Compound & Symmetry & Method & Remark & ΔE_mix vs. R3̄ Ba₃MoO₆ and R3̄ Ba₃WO₆ [meV per atom] \\
\hline
rhombohedral barium molybdenum tungsten oxide (Ba₆MoWO₁₂) & R3̄, #148 & SCAN & doubtful: it includes the strain energy of another functional's geometry & 0.775 \\